Calculated properties

crystal & symmetry & theory & result \\
\hline
Ru2Ge3 & P-4c2 & r²SCAN & hole mass (in the ab plane) 0.49 m_e; hole mass (along c) 0.16 m_e \\
orthorhombic Sr2ZnP2 & Cmc2_1, no. 36 & r²SCAN+rVV10 & hole mass (along a) 0.23 m_e; hole mass (along b) 0.97 m_e; hole mass (along c) 1.3 m_e \\